| Formula | Symmetry | Case | Functional | Remark | Result |
|---|---|---|---|---|---|
| hydroxylated monoclinic HfO2(001), with 7.6 bridging OH per nm² | - | band of the Hf-Cl stretch of Cl bonded to Hf (one mode per cell) at the reacting site after the step O-H* + (O)2HfCl2* → (O)3HfCl* + HCl (earlier: HfCl4 binds at O-H and loses Cl as HCl, then the grafted group loses Cl as HCl to another O-H; one surface proton had also moved), 1.1 nm² cell | PBEsol | not checked against measurements; the product may have lower forms | infrared intensity (per cell, field normal to the surface) 16 km/mol |
| pristine rutile GeO₂(110) after substitution of 2 F for each of 5.6 O/nm² | - | removal of one surface atom as GeF4(g), in-plane supercell area: 1.07 nm2 | rev-vdW-DF2//r²SCAN+rVV10 | not checked against measurements; an upper bound; sensitive to the slab's thickness | removal energy (at the easiest site found, with any ligands taken from the surface) 3.33 eV |
| gas-phase dissociation SbCl2(NEt2) → SbCl2 + NEt2 | - | - | B2GP-PLYP-D3(BJ)//ωB97X-D3(BJ) | not checked against measurements | bond dissociation energy at 0 K 2.45 eV |
| CH₃NCH on Al/Cu-terminated θ-CuAl₂(101) | - | - | RPBE//rev-vdW-DF2 | the same calculation in rev-vdW-DF2 missed its lab check | formation energy (against CH4(g), NH3(g) and H2(g)) 3.03 eV |
| luzonite Ga3AlAs4 | P-43m | interstitial Mo, an ordered alloy, with the pure elements as reservoirs | HSE06 | a lower state may be missing; a hybrid suits this metal reservoir poorly; not checked against measurements | formation energy with Fermi level in mid gap 3.30 eV; most stable charge with Fermi level in mid gap 1 e; formation energy with Fermi level at valence band top (charge +2) 2.07 eV; formation energy with Fermi level at valence band top (charge +1) 2.47 eV; formation energy with Fermi level at valence band top (charge 0) 3.35 eV |
| amorphous In-Zn oxide (In:Zn = 2:1) | - | O atom (bonded to 2 In and 2 Zn; 2.79 Å from the defect) at an O vacancy (charge 0; the missing O was bonded to 3 In; nearest metals In at 1.6 Å, In at 2.0 Å, In at 2.1 Å, Zn at 3.6 Å and Zn at 3.6 Å) | r2SCAN | such values missed their lab check; a learned potential made the glass; the sign means little, as η is near 1 | quadrupole coupling C_Q of ¹⁷O 1.84 MHz; field-gradient asymmetry η 1 |
| Si(100) slab with S surface coverage of 10.2 atoms per square nanometre, built from the bare p(2×2) surface with buckled dimers | - | removal of one surface atom as Si(g), in-plane supercell area: 1.18 nm2 | RPBE//r²SCAN+rVV10 | not checked against measurements; a rebuilt layer, which a real surface needn't reach; an upper bound | removal energy (at the easiest site found, with any ligands taken from the surface) 5.44 eV |
| bare (111)-oriented aluminum surface | - | ordered monolayer of the thiol C11H22S (R-SH → RS* + ½ H2, R = undec-10-enyl), grafting density 4.84 molecules/nm², 1 per simulation cell | rev-vdW-DF2 | not checked against measurements | work function of the uncoated surface 4.32 eV |
| distorted cubic TaN(100) without adsorbates | - | Cl atom (in Cl2In; bonded to In, and to Ta of the surface; one of 2 alike) of reacted InCl3 (split into Cl2In (on Ta) and Cl (on Ta)), θ = 0.65 nm⁻² | r²SCAN on r²SCAN+rVV10 geometries | the thin slab distorts; the surface is metastable, as it has a lower form; other products may be lower | Bader charge of Cl (ground state) -0.67 e; Bader charge of Cl (with the core hole, counting its charge) -0.03 e; adsorbate's gain of Bader electrons with the core hole (which overstates the charge transfer) 0.54 |
| Be at the Cu/TiN coincidence phase boundary with (111) planes facing each other and N-terminated TiN | - | 1 solute per 0.66 nm², 4:3 surface unit cell match, twist angle 30°, TiN strain -2.4% and -2.4% | PBEsol | not checked against measurements; an idealized interface, with no sites tried inside the TiN | segregation energy from a substitutional site in bulk Cu (negative if bound) (most stable site) -0.98 eV |
| bare RuO₂(110) surface | - | ordered monolayer of the phosphonic acid C8H19O3P (R-PO(OH)2 → RPO3H* + H*, R = octyl, H* on a surface anion), grafting density 3.4 molecules/nm², 2 per simulation cell | optB88-vdW on rev-vdW-DF2 geometries | not checked against measurements; r2SCAN+rVV10's magnetism here may be an artefact; noisy by about 0.05 eV | work function of the uncoated surface 5.76 eV |
| monoclinic ZrO₂(1̄11) hydroxylated to 4.5 bridging OH/nm² | - | reaction O-H* + Zr(OtBu)4 → O-Zr(OtBu)3* + tBuOH (first ligand exchange), computational cell spanning 1.33 nm^2 | rev-vdW-DF2//r²SCAN+rVV10 | r2SCAN+rVV10 missed its lab check on barriers; the path ends above the lowest product, and the step's own rise may be far lower | overall barrier (largest rise from any state to a later one, desorption included) 1.53 eV |
| hexagonal niobium disilicide | P6₂22, #180 | Bi_Si | PBEsol on r²SCAN geometries | not checked against measurements | solution energy (against bulk Bi and bulk Si) 2.90 eV |
| clean wz-ZnO(101̄0) surface | - | C atom (in C2H5Zn; bonded to 2 H, C and Zn) of the adsorbed product of the step ZnEt2 → ZnEt* + Et*, θ = 0.75 nm⁻² | r²SCAN ΔSCF on r²SCAN+rVV10 geometries | its lab check passed, but had no case like this; the product may have lower forms | core-level C 1s binding energy (from the vacuum level of the adsorbate-free surface, calibrated to one measured line) 289.25 eV |
| InGaZnO₄ in non-crystalline form | - | reaction In-O + HBr → In-Br + H-O of one molecule with one In-O bond, for cleavage of one typical In–O bond of length 2.08 Å, In center bound to 6 O, departing O bound to 2 Ga and 2 In, angles at O of 104°, 122° and 131° to the bond | r²SCAN+rVV10 | a learned potential made the glass; other bonds change too; the molecule falls apart with no barrier; the attacked bond doesn't fully break | zero-point correction to the reaction energy (from the free gas and the empty glass) 0.17 eV |
| V_N–2H complex near the Al₂O₃/GaN(0001) interface | - | at a depth of 0.9 Å in GaN, measured from interface 2 between its N face (0001̄) and Al₂O₃ | HISS | one site in one model; the passivant doesn't stay bonded at the defect; includes a wider rearrangement of the stack; the defect moves or rebonds away from this site; an unsure charge correction; the same calculation in HSE06 missed its lab check | transition level above valence band of GaN (+5/+3) 1.09 eV |
| transition state of the gas-phase oxidative addition Mo(EtCp)2 + Si2H6 → Mo(EtCp)2(SiH3)2 | - | reaction path with spin multiplicity 3 | ωB97X-D3(BJ) | - | Si-Si distance (breaking bond) 2.40 Å; Si-Si Mayer bond order (breaking bond) 0.77; Mo-Si distance (shorter forming bond) 2.72 Å; Mo-Si Mayer bond order (shorter forming bond) 0.46; Mo-Si distance (longer forming bond) 3.13 Å; Mo-Si Mayer bond order (longer forming bond) 0.23 |
| corundum (alumina) | - | Cl_O–Ca_Al, charge +1, spin 1/2, about C1 symmetry, nucleus: Al with 6 O at 1.85 to 1.97 Å, 1.87 Å from the atom with the most spin | HSE06 | the sign means little, as η is near 1 | quadrupole coupling eQVzz/h of ²⁷Al -1.24 MHz; field-gradient asymmetry η 0.92 |
| clean (112̄0)-oriented InN surface | - | reaction Ga(CH3)3(g) → Ga(CH3)2* + CH3* (dissociative adsorption; Ga(CH3)2 goes to the N atom and CH3 to the In atom) at two bonded surface atoms (bare In and bare N), 1.40 nm² simulation cell | r²SCAN+rVV10 | - | zero-point correction to the activation barrier (from the adsorbed state) -0.03 eV; zero-point correction to the transition-state energy (relative to the separated reactants) 0.02 eV; zero-point correction to the adsorption energy before reaction 0.05 eV; zero-point correction to the reaction energy (from the separated reactants to the product) 0.05 eV |
| cubic cadmium selenide | F4̄3m, #216 | (111)[11̄0] shear loading, all other σij = 0 | r2SCAN | - | strain energy (at 21% shear strain) 38.8 meV/atom; strain energy (at 24.5% shear strain) 51.1 meV/atom; strain energy (at 28% shear strain) 64.3 meV/atom; strain energy (at 31.5% shear strain) 78.2 meV/atom; strain energy (at 35% shear strain) 92.4 meV/atom; strain energy (at 36.8% shear strain) 99.4 meV/atom |
| the reaction Co(iPr-amd)2* → Co(iPr-amd)* + iPr-amd* on Si-terminated CoSi2(111) precovered with 6.1 Co per nm² | - | 1.49 nm² cell, iPr-amd: N,N'-diisopropylacetamidinate | harmonic transition-state theory on r²SCAN+rVV10//rev-vdW-DF2 | the same calculation in rev-vdW-DF2 missed its lab check on clean surfaces' barriers; DFT didn't follow the whole path; may be too fast, as any rise to the separated fragments isn't counted; may be bound too weakly, as this method favours another spin | log10 of the reaction probability per collision from the gas (300 °C) 0.0 |
| β-Si3N4(0001) with 6.0 NH2 and 6.0 NH per nm² | - | reaction N-H* + SiH3Cl → N-SiH3* + HCl (first ligand exchange), 1.50 nm² cell | transition-state theory on rev-vdW-DF2//r²SCAN+rVV10 | r2SCAN+rVV10 missed its lab check on barriers; the products lie above the transition state | log10 of the rate constant of crossing the barrier in s⁻¹ (from an intermediate, 300 °C) 9.0; log10 of the rate constant of crossing the barrier in s⁻¹ (from an intermediate, 400 °C) 9.5 |
| cubic ruthenium monosilicide | Pm3̄m, #221 | randomly distributed substitutional F on Ru sites, Ru-site fraction 12%, overall site fraction 6.1/100 | PBEsol | many defects may have changed form on relaxing | shortest distance from F to the nearest F 2.23 Å; shortest distance from F to the nearest Ru 2.22 Å; shortest distance from F to the nearest Si 1.69 Å; shortest distance from Ru to the nearest Ru 2.76 Å; shortest distance from Ru to the nearest Si 2.28 Å; shortest distance from Si to the nearest Si 2.51 Å |
| MnP-type RhSi(011) slab with one Zr-for-Si substitution 2.6 Å from its Si-terminated surface | - | b < a < c setting | r²SCAN+rVV10 on rescaled rev-vdW-DF2 geometries | the same calculation in rev-vdW-DF2 missed its lab check on pure metals; reference state: a whole plane shifted sideways, so it may depend on the slab's size | segregation energy (from the like site 4.2 Å deep, negative if this site is favored) -1.00 eV |